Calculated properties

At the PET-OMat-S (machine-learned potential) level, KZnP (P6₃/mmc) shows a ΔEf of -0.47 eV/atom. At the HSE06 level, Pt₂Au₃ (R3̄m) (biaxially strained by +1% in the (0001) plane) shows a computed Eg of 0.00 eV. At the PET-MAD-S 1.6 (machine-learned potential) level, TiSi4C5 (I-4) shows a frequency of the lowest Γ-point optical mode (negative values denote imaginary frequencies) of 311.6 cm⁻¹. According to HSE06, ZrNiCuAl (F-43m) (-0.75% biaxial strain in the (001) plane) has a computed Eg of 0.00 eV. According to PBEsol+D3(BJ), CsLiCdS₂ (I4̄m2) has a volume of 23.4 Å³/atom. According to LAK, Ca₂FeCo₃Si₂P₂ (C2) has a density of states N(E) averaged over approximately EF ± 0.2 eV of 0.349 states/eV per atom. According to PBEsol, Hf₂Nb₂CN₃ (P4mm) has a volume of 11.1 Å³/atom. At the LDA (VWN) level, CeFeGe₃ (I4mm) (external pressure of 7.5 GPa) (remark: doubtful: the average over energy may be far from the value at the Fermi level itself, and can even change the other way) shows a density of states N(E) averaged over approximately EF ± 0.2 eV of 1.001 states/eV per atom. At the r2SCAN level, BeHg₂ZnTe₄ (R3m) (biaxially strained by +2.4% in the (101̄0) plane) (remark: without LO-TO splitting) shows an ω_max(Γ) of 440 cm⁻¹. According to r2SCAN, NaBeN (Cmce) has a volume of 10.7 Å³/atom. At the HSE06 level, CoRu3 (C2/m) shows a computed Eg of 0.00 eV. At the PBEsol level, Ag₃Si (Cmmm) shows a density of states N(E) averaged over approximately EF ± 0.2 eV of 0.315 states/eV per atom, an arithmetic mean of the Voigt and Reuss shear moduli of 25.29 GPa, a VRH Young's modulus of 70.78 GPa, a Drude plasma energy ħω_p averaged over directions of 7.599 eV, a ρ0λ averaged over transport directions of 9.443 10⁻¹⁶ Ω m² and a Poisson's ratio νH in the Hill approximation of 0.399. At the PBEsol level, SrPdPt₂O₆ (Cmmm) (biaxially strained by +1.5% in the (100) plane) (remark: without LO-TO splitting) shows an ω_max(Γ) of 659 cm⁻¹. According to PET-MAD-S 1.6+D3(BJ) (machine-learned potential), Rb₄AlGa₃Si₂Ge₂ (Imm2) (under uniaxial strain of +0.8% in the [001] direction) has a volume of 29.2 Å³/atom. According to WC, Zr₄InB₂Se (P6̄m2) has a density of states N(E) averaged over approximately EF ± 0.2 eV of 0.502 states/eV per atom. According to LDA, Cd₃HgZn₂Te₆ (P3m1) has a ΔEf of -0.32 eV/atom. According to HSE06, SrCaPt2Ga (Imm2) has a frequency of the lowest Γ-point optical mode (negative values denote imaginary frequencies) of 85.25 cm⁻¹. According to PET-OMat-S+D3(BJ) (machine-learned potential), YAgTe₂ (P2/m) has a bulk modulus K of 39 GPa. According to SCAN+rVV10, BaLuPd₂Ga₂ (P3̄m1) has a ΔEf of -0.85 eV/atom. At the rev-vdW-DF2 level, tetraarsenic triselenide (R3̄m) (under uniaxial strain of +0.75% in the [11̄00] direction) (remark: without LO-TO splitting) shows an ω_max(Γ) of 259 cm⁻¹. At the EAM (force field) level, WPd₃Cu₂ (P4/mmm) (remark: doubtful: it relaxed to a cell whose proportions differ from the given one's by over 8%) shows a bulk modulus K of 156 GPa. At the r2SCAN level, indium suboxide (P6₃mc) (remark: without LO-TO splitting) shows an ω_max(Γ) of 230 cm⁻¹. At the SCAN level, RbZnP (P6₃/mmc) shows a computed Eg of 1.09 eV. At the LDA level, Ba₂GaNbO₆ (Fm3̄m) shows a volume of 12.6 Å³/atom.